DFT results

Co4Pd5PtNi2 (No. 1), P1 configuration, 25% heteroatomic pairs | DFT (r2SCAN) | electronic density of states near the Fermi level (within about 0.4 eV): 0.842 states/eV per atom | spin polarisation in the vicinity of the Fermi level: -64.82 % | largest on-site spin moment: 2.178 μB | E_rel (reference: P1 ordering, 40% unlike pairs): -10.49 meV/atom
CsUTiTe5 (No. 51), +1.6% equibiaxial strain in (001) | DFT (PBEsol) | electronic density of states near the Fermi level (within about 0.4 eV): 0.920 states/eV per atom | spin polarisation in the vicinity of the Fermi level: 61.88 % | largest on-site spin moment: 1.738 μB | mean in-plane stress (negative in compression): 0.961 GPa
FeCu12In3 (P4/mmm), +4.5% uniaxial strain along [100] | DFT (r2SCAN) | electronic density of states near the Fermi level (within about 0.4 eV): 0.370 states/eV per atom | spin polarisation in the vicinity of the Fermi level: -26.78 % | largest on-site spin moment: 3.033 μB | uniaxial stress (+ tensile, − compressive): 1.965 GPa
AlIn (No. 38) | DFT (PBEsol) | electronic density of states near the Fermi level (within about 0.4 eV): 0.466 states/eV per atom | energy relative to the ordered Pmma structure: 11.44 meV/atom